With DFT (r2SCAN), we obtain for Cu4FeGe2S7 [C2] an energy above the convex hull of 0.0 meV atom⁻¹, a cohesive energy Ec of 3.93 eV atom⁻¹ and a theoretical density of 4.40 g/cm³. Experiment gives it a density of 4.35 g/cm³ (monoclinic, X-ray density).
Calculations on orthorhombic ErTeI [Pmmn, no. 59] with r2SCAN+rVV10 (remark: 4f levels left out) yield an energy above the convex hull of 4 meV atom⁻¹, a theoretical density of 6.31 g/cm³ and a SOC-corrected formation energy of -1.604 eV atom⁻¹.